Simulation summary

Task: estimate the scalar-relativistic CCSD(T) result for a free pair of neutral rhenium and thallium atoms (lowest state identified, atoms colliding head-on, vs. initial relative kinetic energy) (remark: not checked against measurements; lacks spin-orbit coupling, which matters here).
Answer: distance of closest approach (at 10 eV) 1.853 Å, distance of closest approach (at 30 eV) 1.594 Å and distance of closest approach (at 100 eV) 1.292 Å

Task: estimate the scalar-relativistic CCSD(T) result for an isolated pair of neutral Ta and Hg atoms (lowest electronic state found, head-on collision, by centre-of-mass energy) (remark: not checked against measurements; lacks spin-orbit coupling, which matters here; less sure, as one determinant describes the pair poorly).
Answer: distance of closest approach (at 3 eV) 2.123 Å and distance of closest approach (at 10 eV) 1.840 Å